First-principles data

Crystal  Space group  Case  Theory  Remark  Result
excess Cu atom in non-crystalline Hf₂Si₂O₅N₂  -  charge state q = -1, lowest-energy site per supercell, averaged over supercells  r2SCAN  a learned potential made the glass  net atomic charge of Cu from Bader analysis 0.19 e; total spin moment of the cell 0 Bohr magnetons
cuprite Cu₂O  -  Hᵢ defect, q = +1  r2SCAN  -  atoms-in-molecules (AIM) charge of one copper atom 5.6 Å from the defect's center 0.55 e
clean (111) surface of copper  -  surface Cu atom (bonded to 9 Cu, and to C of the adsorbate; 0.1 Å above the adsorbate-free surface's top heavy atom; one of 3 alike) beside intact adsorbed benzaldehyde, surface coverage 1.14 nm⁻²  r²SCAN on r²SCAN+rVV10 geometries  -  Bader charge on Cu in the ground state 0.11 e; atoms-in-molecules (AIM) charge on Cu with the core vacancy present and its charge counted 0.60 e; peak-to-peak variation of the initial-state copper 2p3/2 shift among like atoms 0.14 eV
Mo2N  I41/amd  Cu migration by the vacancy mechanism, on Mo's site, paired with a vacancy of Mo  r2SCAN  -  QTAIM charge of Cu in the ground-state configuration 0.20 e; magnetic moment of the copper atom in the minimum-energy configuration 0.0 Bohr magnetons; relaxation volume Ω_rel of the lowest-energy state -3.7 Å3; minimum Cu-N distance in the ground state 2.22 Å; minimum Cu-Mo distance in the ground state 2.67 Å
an extra Cu atom in porous organosilicate glass (SiCOH) with two methyl groups to three Si  -  charge +1, mean over cells  r2SCAN  the glass is a bond-switching model  Bader charge of Cu at the transition state of migration 0.73 e; total magnetization at the diffusion saddle point 0 Bohr magnetons; nearest-neighbour distance of Cu at the migration saddle point 1.80 Å; saddle-point strain energy of the amorphous network during migration 0.75 eV
one Cu atom on free-standing monolayer h-BN with a four-atom hole (one N and its three neighbours) whose 6 rim atoms are replaced by O  -  where it lands  r²SCAN+rVV10  -  net atomic charge of Cu from Bader analysis 0.03 e; m_Hirshfeld(Cu) 0.81 Bohr magnetons; total spin moment of the cell 1 Bohr magnetons; closest Cu–O distance 2.28 Å
Si  Fd-3m  interstitial Cu at the extrinsic stacking fault on (111), charge +1  r²SCAN (VASP)  -  q_Bader(Cu) at the lowest-energy site in or beside the fault 0.2 e; d_min(Cu–Si) at the lowest-energy site in or beside the fault 2.413 Å; Bader charge on Cu in the bulk-like region far from the fault 0.2 e; distance from Cu to its nearest Si neighbor in the bulk-like region far from the fault 2.414 Å
MoN  Pnma  Cu migration by the interstitial mechanism, axes b < c < a  r2SCAN  -  QTAIM charge of Cu in the ground-state configuration 0.33 e; magnetic moment of the copper atom in the minimum-energy configuration 0.0 Bohr magnetons; relaxation volume Ω_rel of the lowest-energy state 13.9 Å3; minimum Cu-N distance in the ground state 1.83 Å; minimum Cu-Mo distance in the ground state 2.36 Å
one Cu atom on free-standing pristine monolayer 1H-MoS2, at 2% biaxial tension  -  where it lands  r²SCAN+rVV10  -  net atomic charge of Cu from Bader analysis 0.58 e; closest Cu–S distance 2.22 Å; closest Cu–Mo distance 2.65 Å
excess Cu atom in non-crystalline La₂Si₂O₇  -  charge state q = +1, lowest-energy site per supercell, averaged over supercells  r2SCAN  a learned potential made the glass  net atomic charge of Cu from Bader analysis 0.62 e; total spin moment of the cell 0 Bohr magnetons
excess Cu atom in non-crystalline Al₂SiO₅  -  charge state q = -1, lowest-energy site per supercell, averaged over supercells  r2SCAN  a learned potential made the glass  net atomic charge of Cu from Bader analysis -0.01 e; total spin moment of the cell 0 Bohr magnetons
an extra Cu atom in amorphous TiB2  -  relaxed from the largest voids, mean over sites  r2SCAN  a learned potential made the glass  electrons lost by Cu at its resting site (Bader analysis) -0.04 e; V_Bader(Cu) at the energy minimum 11.4 Å3; local moment on the Cu atom at its resting site 0.0 Bohr magnetons; shortest interatomic distance from Cu after relaxation 2.02 Å
single Cu atom on free-standing monolayer 1H-WSe₂ with a V_WSe6 vacancy complex (one W and its six Se neighbours missing)  -  at its final position after adsorption  r²SCAN+rVV10  -  net atomic charge of Cu from Bader analysis -0.10 e; m_Hirshfeld(Cu) 0.12 Bohr magnetons; total spin moment of the cell 1 Bohr magnetons; closest Cu–W distance 2.65 Å
α-quartz SiO₂  P3₂21  (Cuᵢ + C_Si) complex, charge +1, atom: Cu with 4 O at 2.06 to 2.14 Å and 1 C at 2.66 Å, part of the defect  r2SCAN  -  ground-state Bader charge of Cu 0.73 e
excess Cu atom in non-crystalline TeO₂  -  charge state q = +2, lowest-energy site per supercell, averaged over supercells  r2SCAN  a learned potential made the glass  net atomic charge of Cu from Bader analysis 1.17 e; total spin moment of the cell 1 Bohr magnetons
excess Cu atom in non-crystalline Ti₄₂C₁₇N₄₁  -  initially placed in the largest voids and relaxed, averaged over sites  r2SCAN  a learned potential made the glass  electrons lost by Cu at its resting site (Bader analysis) 0.42 e; V_Bader(Cu) at the energy minimum 12.7 Å3; local moment on the Cu atom at its resting site 0.0 Bohr magnetons; shortest interatomic distance from Cu after relaxation 1.95 Å
RuAl  Pm-3m  vacancy-mediated migration of copper, substituting for Al, as a complex with a vacant Al site  r2SCAN  a structure wasn't relaxed in its final electronic state  QTAIM charge of Cu in the ground-state configuration 0.03 e; magnetic moment of the copper atom in the minimum-energy configuration 0.01 Bohr magnetons; relaxation volume Ω_rel of the lowest-energy state -2.6 Å3; minimum Cu-Ru distance in the ground state 2.55 Å; minimum Cu-Al distance in the ground state 2.90 Å
TaN  P-6m2  vacancy-mediated migration of copper, substituting for Ta, as a complex with a vacant Ta site  r2SCAN  -  QTAIM charge of Cu in the ground-state configuration 0.52 e; magnetic moment of the copper atom in the minimum-energy configuration 0.0 Bohr magnetons; relaxation volume Ω_rel of the lowest-energy state -6.0 Å3; minimum Cu-N distance in the ground state 2.28 Å; minimum Cu-Ta distance in the ground state 2.77 Å
excess Cu atom in non-crystalline WO₃  -  charge q = +2, average of all cells  r2SCAN  a learned potential made the glass  Q_Bader(Cu) at the initial minimum of the migration path 1.36 e; net spin moment at the initial site of the migration path 1 Bohr magnetons; Cu nearest-neighbor distance before migration 1.85 Å; E_strain of the glass (initial state of migration) 1.08 eV
excess Cu atom in non-crystalline Y₂O₃  -  charge state q = -1, lowest-energy site per supercell, averaged over supercells  r2SCAN  a learned potential made the glass; charge or spin leaves the guest in some cells  net atomic charge of Cu from Bader analysis 0.02 e; total spin moment of the cell 0 Bohr magnetons
TiB₂  P6/mmm  vacancy-mediated migration of copper, substituting for Ti, as a complex with a vacant Ti site  r2SCAN  -  Bader charge on Cu at the saddle point 0.29 e; magnetic moment of Cu at the transition state 0.0 Bohr magnetons; defect relaxation volume in the saddle-point configuration 4.6 Å3; minimum Cu-B distance at the transition state 2.12 Å; minimum Cu-Ti distance at the transition state 2.57 Å
extra copper atom in fluorosilicate glass (SiOF) with F content of 7%  -  charge state q = +2, lowest-energy site per supercell, averaged over supercells  r2SCAN  the glass is a bond-switching model  net atomic charge of Cu from Bader analysis 1.28 e; total spin moment of the cell 1 Bohr magnetons
GaAs  F-43m  interstitial Cu at the extrinsic stacking fault on (111), q = +1  r²SCAN (VASP)  -  q_Bader(Cu) at the lowest-energy site in or beside the fault 0.2 e; d_min(Cu–As) at the lowest-energy site in or beside the fault 2.408 Å; Bader charge on Cu in the bulk-like region far from the fault 0.3 e; distance from Cu to its nearest As neighbor in the bulk-like region far from the fault 2.491 Å
IrO₂  P4₂/mnm  Cu_Ir defect  r2SCAN  a structure wasn't relaxed in its final electronic state  q_Bader(Cu) 1.37 e; atomic magnetic moment of copper 0.75 Bohr magnetons; relaxation volume ΔV_rel -1.7 Å3; nearest Cu–O separation 1.94 Å
W  Im-3m  Cu on W's site at the coherent twin boundary on (112)  r2SCAN  -  Bader charge of Cu at the site nearest the fault plane -0.23 e; distance between copper and its closest atom, for Cu on the site nearest the fault plane 2.718 Å; Bader charge on Cu in the bulk-like region far from the fault -0.23 e; Cu nearest-neighbour distance far from the fault plane 2.752 Å; relaxation volume far from the fault -3.0 Å3
excess Cu atom in non-crystalline Ta₂N  -  initially placed in the largest voids and relaxed, averaged over sites  r2SCAN  a learned potential made the glass  net atomic charge of Cu from Bader analysis, saddle point of the easiest hop -0.64 e; volume assigned to copper by Bader partitioning at the transition state of the lowest-activation-energy hop 15.0 Å3; magnetic moment of Cu at the easiest hop's saddle 0.0 Bohr magnetons; shortest interatomic distance to Cu at the saddle point of the minimum-barrier jump 2.14 Å
W₂N  I4₁/amd  Cu_W defect  r2SCAN  -  q_Bader(Cu) 0.12 e; atomic magnetic moment of copper 0.0 Bohr magnetons; relaxation volume ΔV_rel -0.1 Å3; nearest Cu–N separation 2.27 Å; nearest Cu–W separation 2.62 Å
excess Cu atom in non-crystalline Ru₈₀P₂₀  -  initially placed in the largest voids and relaxed, averaged over sites  r2SCAN  a learned potential made the glass  electrons lost by Cu at its resting site (Bader analysis) 0.11 e; V_Bader(Cu) at the energy minimum 9.9 Å3; local moment on the Cu atom at its resting site 0.0 Bohr magnetons; shortest interatomic distance from Cu after relaxation 2.26 Å
MoC  P-6m2  Cuᵢ defect  r2SCAN  -  q_Bader(Cu) -0.08 e; atomic magnetic moment of copper 0.0 Bohr magnetons; relaxation volume ΔV_rel 13.6 Å3; nearest Cu–C separation 1.84 Å; nearest Cu–Mo separation 2.33 Å
NbB₂  P6/mmm  Cu_Nb defect  r2SCAN  -  q_Bader(Cu) 0.47 e; atomic magnetic moment of copper 0.0 Bohr magnetons; relaxation volume ΔV_rel -1.0 Å3; nearest Cu–B separation 2.18 Å; nearest Cu–Nb separation 2.68 Å
Ru  P6₃/mmc  cleavage through a sheet of Cu on Ru sites in the (0001) plane, 1 Cu per 4 primitive in-plane unit cells (planar density 3.95 × 10¹⁴ cm⁻²), electrically neutral cell, fracture plane between layers 2.13 Å apart, Cu inside the crystal before fracture  r2SCAN  -  q_Bader(Cu) 0.08 e; nearest Cu–Ru separation 2.646 Å; dilation normal to the plane of the sheet -0.07 Å
an extra Cu atom in amorphous SnO2  -  charge +2, mean over cells  r2SCAN  a learned potential made the glass  Bader charge of Cu at the transition state of migration 1.12 e; total magnetization at the diffusion saddle point 1 Bohr magnetons; nearest-neighbour distance of Cu at the migration saddle point 1.81 Å; saddle-point strain energy of the amorphous network during migration 3.29 eV